r2SCAN+rVV10 gives the band of the O-H stretch of OH bonded to La and Si (one mode per cell) at the reacting site after the step La-O-H* + HfCl4 → La-O-HfCl3* + HCl (earlier: LaCp3 binds at O-H and loses Cp as CpH, then H2O replaces the grafted group's Cp with OH, releasing CpH (twice)) on α-cristobalite SiO₂(101) with a single-silanol density of 4.9 nm⁻² (1.6 nm² surface cell) (remark: not checked against measurements; the product may have lower forms) an out-of-plane IR intensity per cell of 1.9 km/mol.
r2SCAN+rVV10 gives the band of the symmetric Si-C stretch of CH3 bonded to Si (one mode per cell) at the reacting site after the step SiMe2(NMe2)2 → SiMe2(NMe2)* + NMe2* on clean α-Al₂O₃(0001) surface (1.4 nm² surface cell) (remark: not checked against measurements; other bonds also changed, which the equation doesn't show; the product may have lower forms) an out-of-plane IR intensity per cell of 6.4 km/mol.
DFT-PBEsol gives the band of the antisymmetric W-F stretch of F bonded to W (mixed with the W-O stretch of OH bonded to Ga and W; the lower in wavenumber of 2 such; one mode per cell) at the reacting site before the step O-WF5* + H2O → O-WF4(OH)* + HF (earlier: WF6 binds at O-H and loses F as HF) on amorphous InGaZnO4 with 6.9 OH per nm² (1.2 nm² cell) (remark: not checked against measurements; one small patch, and a learned potential made the glass; less sure, as it couples to atoms that were held) an out-of-plane IR intensity per cell of 5.2 km/mol.
DFT-PBEsol gives the band of the C-H stretch of CH2 bonded to two C (the lower in wavenumber of 2 such; one mode per cell) at the reacting site after the step Ru(chd)(CO)3 → Ru(chd)(CO)2* + CO (chd = 1,3-cyclohexadiene) on β-Si₃N₄(0001) with surface densities of 6.0 nm⁻² for NH₂ and 6.0 nm⁻² for NH (1.5 nm² surface cell) (remark: not checked against measurements; the product may have lower forms) an out-of-plane IR intensity per cell of 0.3 km/mol.
rev-vdW-DF2 predicts that the band of the Si-Cl stretch of Cl bonded to Si (2 modes per cell) at the reacting site after the step SiH2Cl2(g) → SiH2Cl* + Cl* (at two neighbouring top atoms (bare Si and bare Si)) on otherwise hydrogen-terminated Si(111) surface (1.2 nm² surface cell) (remark: not checked against measurements; the product may have lower forms) has an out-of-plane IR intensity per cell of 26 km/mol.
DFT-PBEsol gives the band of the antisymmetric deformation of CH3 bonded to N (the lower in wavenumber of 2 such; 2 modes per cell) at the reacting site before the step NMe2* → MeN=CH2* + H* (earlier: NMe2 is adsorbed alone) on bare (0001)-oriented Ru (1.0 nm² surface cell) (remark: not checked against measurements) an out-of-plane IR intensity per cell of 0.0 km/mol.
rev-vdW-DF2 predicts that the band of the Mo-Cl stretch of Cl bonded to Mo (one mode per cell) at the reacting site after the step O-H* + MoO2Cl2 → O-MoO2Cl* + HCl on hydroxylated m-HfO₂(001) surface at a bridging OH coverage of 7.6 nm⁻² (1.1 nm² surface cell) (remark: not checked against measurements; the product may have lower forms; less sure, as it couples to atoms that were held) has an out-of-plane IR intensity per cell of 1.1 km/mol.
DFT-PBEsol predicts that the band of the umbrella of CH3 bonded to C (2 modes per cell) at the reacting site after the step ZnEt2 → ZnEt* + Et* on bare (111)-oriented Rh (1.0 nm² surface cell) (remark: not checked against measurements; the product may have lower forms) has an out-of-plane IR intensity per cell of 3.2 km/mol.
rev-vdW-DF2 predicts that the band of the antisymmetric deformation of CH3 bonded to Ga (mixed with the antisymmetric deformation of CH3 bonded to Ir; 4 modes per cell) at the reacting site after the step GaMe3 → GaMe2* + Me* on bare Ir(111) (1.0 nm² cell) (remark: not checked against measurements; the product may have lower forms) has an out-of-plane IR intensity per cell of 0.2 km/mol.
DFT-PBEsol predicts that the band of the antisymmetric stretch of H bonded to Mo and Si (mixed with the symmetric stretch of H bonded to Mo and Si; one mode per cell) at the reacting site before the step SiH2* → SiH* + H* (earlier: SiH4 dissociates at its bond to H, then the fragment gives H to the face) on bare (110)-oriented Mo (1.1 nm² surface cell) (remark: not checked against measurements) has an out-of-plane IR intensity per cell of 0.6 km/mol.